Calculated properties

## monoclinic Cu2Al2Se3S (C2, #5), chromium replacing aluminum
the study of a defect (r²SCAN, along one configuration coordinate) results
full width at half maximum of the defect emission at room temperature: 0.19 eV

## CdZnSi2P4 (I-4), Ag on Zn's site
the study of a defect (r²SCAN, along one configuration coordinate) results
full width at half maximum of the defect emission at room temperature: 0.17 eV

## hexagonal BaGa(BO3)F2 (P6_3/m, #176), potassium replacing barium
the study of a defect (r²SCAN, along one configuration coordinate) results
full width at half maximum of the defect emission at room temperature: 0.86 eV
Huang-Rhys factor of the defect: 18.9

## monoclinic Cu2ZnSiTe2Se2 (C2, #5), bismuth replacing silicon
the study of a defect (r²SCAN, along one configuration coordinate) results
full width at half maximum of the defect emission at room temperature: 0.15 eV

## brownmillerite Sr2In2O5, nitrogen replacing oxygen
the study of a defect (r²SCAN, along one configuration coordinate) results
full width at half maximum of the defect emission at room temperature: 0.54 eV
Huang-Rhys factor of the defect: 20.6

## cubic magnesium cadmium telluride MgCd3Te4 (P-43m, #215), antimony replacing tellurium
the study of a defect (r²SCAN+rVV10, along one configuration coordinate) results
full width at half maximum of the defect emission at room temperature: 0.33 eV
Huang-Rhys factor of the defect: 16.2

## wolframite-type ScTaO4, nitrogen replacing oxygen
the study of a defect (r²SCAN, along one configuration coordinate) results
full width at half maximum of the defect emission at room temperature: 0.70 eV
Huang-Rhys factor of the defect: 22.0

## tetragonal Mg4TeSe2S (P-4m2, #115), copper replacing magnesium
the study of a defect (r²SCAN+rVV10, along one configuration coordinate) results
full width at half maximum of the defect emission at room temperature: 0.28 eV
Huang-Rhys factor of the defect: 6.7

## monoclinic C6H12O (Pc, #7), arsenic replacing oxygen
the study of a defect (r²SCAN+rVV10, along one configuration coordinate) results
full width at half maximum of the defect emission at room temperature: 0.68 eV
Huang-Rhys factor of the defect: 3.7

## monoclinic copper indium gallium selenide Cu3In2GaSe6 (C2, #5), rhodium replacing copper
the study of a defect (r²SCAN, along one configuration coordinate) results
full width at half maximum of the defect emission at room temperature: 0.21 eV
Huang-Rhys factor of the defect: 10.6

## rhombohedral C60 polymer (C), substitutional cobalt impurity
the study of a defect (r²SCAN+rVV10, along one configuration coordinate) results
full width at half maximum of the defect emission at room temperature: 0.13 eV

## hexagonal CaZnOS (P6_3mc, #186), antimony replacing sulfur
the study of a defect (r²SCAN, along one configuration coordinate) results
full width at half maximum of the defect emission at room temperature: 0.46 eV
Huang-Rhys factor of the defect: 15.4

## monoclinic Mg2Si2As3P (C2, #5), rhodium replacing silicon
the study of a defect (r²SCAN, along one configuration coordinate) results
full width at half maximum of the defect emission at room temperature: 0.25 eV
Huang-Rhys factor of the defect: 7.0

## anorpiment (As2S3) (P-1, #2), mercury replacing arsenic
the study of a defect (r²SCAN+rVV10, along one configuration coordinate) results
full width at half maximum of the defect emission at room temperature: 0.40 eV
Huang-Rhys factor of the defect: 22.7

## orthorhombic Ge4Se9 (Pca2_1, #29), tantalum replacing selenium
the study of a defect (r²SCAN+rVV10, along one configuration coordinate) results
full width at half maximum of the defect emission at room temperature: 0.47 eV
Huang-Rhys factor of the defect: 76.5

## α-As4S4, gallium replacing arsenic
the study of a defect (r²SCAN+rVV10, along one configuration coordinate) results
full width at half maximum of the defect emission at room temperature: 0.36 eV
Huang-Rhys factor of the defect: 32.2